Simulation summary

ωB97X-D3(BJ) gives gaseous MnCp(CO)(CNMe)⁺ (sextet, cation of: carbonyl(cyclopentadienyl)(methyl isocyanide)manganese) (remark: a ground state's spin is unsure) a Hirshfeld spin on the bound CO of 0.07 and a Hirshfeld spin population on the methyl isocyanide ligand of 0.10.
ωB97X-D3(BJ) predicts that gaseous MnCp(CO)(SMe2) (name: carbonyl(cyclopentadienyl)(dimethyl sulfide)manganese) has a Hirshfeld spin on the bound CO of -0.13 and a Hirshfeld spin population on the dimethyl sulfide ligand of 0.04.